Simulation summary

O interstitial in an electrode/dielectric/electrode stack of (010)-oriented monoclinic HfO2 between TiN(001) (2.1 angstrom from the electrode's outer atomic plane at interface no. 2, 9.4×10¹³ per square centimetre) was studied in DFT-PBEsol (remark: one site in one model; the defect moves or rebonds away from this site; includes another atom's leaving its site; not checked against measurements), where its defect formation energy at the electrode Fermi level, referenced to O2 molecules equals -5.69 eV.